DFT results

optB86b-vdW run on AP-stacked bilayer MgCl₂ along the sliding path from AbC AcB to AbC BaC, bottom-up stacking notation, uppercase anions (remark: not checked against measurements; this method probably binds layers somewhat too strongly) finished: binding energy between the layers = 15.83 meV/Å², interlayer sliding barrier = 9.91 meV per unit cell, energy barrier per unit area for interlayer sliding = 0.870 meV/Å²
rev-vdW-DF2 run on parallel SnS₂-on-ZrS₂ bilayer undergoing a sliding-induced stacking transition from AbC AbC to AbC BcA, site order bottom to top, uppercase = anion, coherently strained layers (remark: not checked against measurements; this method probably binds layers somewhat too strongly) finished: Eb (AbC AbC) = 18.31 meV/Å², Eb for sliding from AbC AbC stacking = 25.45 meV per unit cell, area-normalized sliding barrier from AbC AbC stacking = 2.185 meV/Å², interlayer sliding barrier out of the AbC BcA stacking = 6.29 meV per unit cell
r2SCAN+rVV10 run on vertical heterostructure of one GaSe monolayer on one polar α-In₂Se₃-type Al₂Se₃ monolayer, GaSe (1×1) on the four-coordinate face of the polar monolayer (1×1), the latter strained to match and polarized toward the interface (remark: not checked against measurements) finished: binding energy between the layers = 14.69 meV/Å², interlayer distance between facing atomic planes = 3.330 Å, electrostatic potential difference (top vacuum minus bottom vacuum) = 1.875 V, number of electrons transferred per unit area from the polar layer to GaSe = 1.79 ×10¹² cm⁻²
DFT-LDA run on 6-layer WSe₂ with AbA BcB CaC AbA BcB AbA stacking, bottom-up stacking notation, uppercase anions (remark: not checked against measurements; the LDA lacks long-range dispersion) finished: interlayer binding energy Eb per interface = 12.45 meV/Å²
rev-vdW-DF2 run on bilayer of HfSSe (Se-Hf-S from the bottom) on GaSe sliding from AbbA BaC to AbbA CbA stacking, site order bottom to top, uppercase = anion, coherently strained layers (remark: not checked against measurements; sensitive to the choice of valence shells) finished: interlayer binding energy (in AbbA CbA stacking) = 17.73 meV/Å², interlayer sliding barrier from the AbbA CbA stacking = 22.38 meV per unit cell, sliding barrier per area (out of AbbA CbA stacking) = 1.860 meV/Å², ΔE_slide out of AbbA BaC stacking = 7.60 meV per unit cell, peak interlayer shear stress (out of AbbA CbA stacking) = 392 MPa
optB86b-vdW run on monolayer InSe on a polar monolayer of α-In2Se3, 1×1 on 1×1 cells, the polar layer strained to fit, the polar layer's dipole away from InSe, which lies on its sixfold side (remark: not checked against measurements; sensitive to the choice of valence shells) finished: binding energy between the layers = 20.06 meV/Å², interlayer distance between facing atomic planes = 2.920 Å
optB86b-vdW run on HfSSe/SnS₂ van der Waals bilayer sliding from AbC AbC to AbC BcA stacking, upper HfSSe layer with S facing SnS₂, Se facing vacuum and Hf in between, site order bottom to top, uppercase = anion, coherently strained layers (remark: not checked against measurements; sensitive to the choice of valence shells) finished: Eb (AbC AbC) = 20.84 meV/Å², Eb for sliding from AbC AbC stacking = 23.79 meV per unit cell, area-normalized sliding barrier from AbC AbC stacking = 2.040 meV/Å², interlayer sliding barrier out of the AbC BcA stacking = 6.90 meV per unit cell, ideal interlayer shear strength for sliding from AbC AbC stacking = 412 MPa
optB86b-vdW run on parallel-stacked MoSi₂N₄ bilayer on the sliding path from AbBcBbA BcCaCcB to AbBcBbA CaAbAaC stacking, biaxially strained by -4%, stacking written from the bottom layer up, anion sites capitalized (remark: not checked against measurements; this method probably binds layers somewhat too strongly) finished: binding energy between the layers = 27.06 meV/Å², interlayer sliding barrier = 8.35 meV per unit cell, energy barrier per unit area for interlayer sliding = 1.242 meV/Å²